Calculated properties

bare monoclinic HfO₂(001) substrate, ordered monolayer of the sulfonic acid C8H18O3S (R-SO3H → RSO3* + H*, R = octyl, H* on a surface anion); optB88-vdW on rev-vdW-DF2 geometries (remark: this kind of calculation missed its lab check; at one density or more, includes a rearrangement of the surface); packing density with the lower energy per molecule (2.53 vs. 3.79) 2.53 molecules/nm²